Computed values

According to HSE06, a sheet of CrOCl (uniaxial strain εyy = -1%, y in-plane and ⊥ shortest lattice vector) has a valence band maximum below the vacuum level of 7.6 eV. According to PBEsol, a sheet of ordered W0.5Mo0.5O3 (strained +2% along both in-plane axes) (remark: doubtful: the cell isn't fully relaxed) has a valence band maximum below the vacuum level of 8.9 eV. At the PBEsol level, a sheet of CrCoS2Br2 (uniaxial ε = +1% along the shortest lattice translation) shows a valence band maximum below the vacuum level of 5.6 eV. At the r2SCAN level, a sheet of AgF shows a valence band maximum below the vacuum level of 5.7 eV. According to PBEsol+D3, a sheet of As2Te3 has a valence band maximum below the vacuum level of 4.8 eV. According to HSEsol, a sheet of ZnCl2 (strained +1.5% along both in-plane axes) has a valence band maximum below the vacuum level of 8.9 eV. According to HSE06, a sheet of ScGeBiTe4 (strained +3% along both in-plane axes) (remark: doubtful) has a valence band maximum below the vacuum level of 6.3 eV. At the r2SCAN level, a sheet of WSeTe (remark: doubtful) shows a valence band maximum below the vacuum level of 4.8 eV.